We ran HSE06+D3(BJ) on a sheet of Hf₂TaS₃Te₃ (space group No. 8) (1-layer-thick film) and found that its theoretical band gap Eg is 0.00 eV.
We ran rVV10 on InSbS₂ (space group No. 8) and found that its bulk modulus is 35 GPa.
When a neutral Al-on-N antisite in Y9Al3N2 (space group P-3m1) (28-atom cell) is calculated with DFT-PBEsol, the electronic DOS in a window of about ±0.4 eV centered on the Fermi energy is 0.682 states/eV per atom.
When RuAg₂SOF₄ (space group No. 8) is calculated with SCAN+rVV10, the ΔHf is -1.14 eV/atom.
We ran DFT (r2SCAN) on SrPdAl₃ intermetallic (space group No. 107) and found that its electronic DOS in a window of about ±0.2 eV centered on the Fermi energy is 0.416 states/eV per atom.
We ran DFT (r2SCAN) on neutral V_La in La₂Au₃AgAl₄ intermetallic (space group No. 115) (30 atoms per supercell) and found that its electronic DOS in a window of about ±0.4 eV centered on the Fermi energy is 0.494 states/eV per atom.
We ran DFT (r2SCAN) on the (100) YMn₂PN surface (space group No. 63) (d_slab = 7.1 Å) and found that its electronic DOS in a window of about ±0.2 eV centered on the Fermi energy is 0.486 states/eV per atom, its spin polarization P close to the Fermi level is -6.61 % and its highest spin moment of any atom is 3.197 μ_B.
We ran DFT (r2SCAN) on Hg substituting for Cu (site 1 of 2) in Cu3AsS4 (space group I-42m) (1 in 15) and found that its energy of substitution is 1.07 eV.
When the (110) surface of LiZrPtGa (space group F-43m) (6.7 Å film) is calculated with hybrid DFT (HSE06) (remark: doubtful: it includes the strain energy of another functional's geometry), the E_surf is 1.82 J m⁻².
We ran DFT-PBEsol on Nb₅Co₅RuPt intermetallic (space group No. 44) and found that its electronic DOS in a window of about ±0.4 eV centered on the Fermi energy is 1.034 states/eV per atom, its spin polarization P close to the Fermi level is 1.97 % and its highest spin moment of any atom is 0.475 μ_B.
We ran DFT-PBEsol on Pt_Ni in Zr₄NiP (zirconium nickel phosphide) (space group No. 124) (12.5% Pt doping) and found that its electronic DOS in a window of about ±0.4 eV centered on the Fermi energy is 0.909 states/eV per atom.
We ran DFT-PBEsol on Zr6PdSe2 (space group P-62m) and found that its C33 is 193.4 GPa, its C44 is 66.33 GPa, its VRH Poisson's ratio is 0.301, its aggregate compressional wave velocity VP is 5.252 km/s, its vt (polycrystal) is 2.801 km/s and its elastic Debye temperature θD is 346.2 K.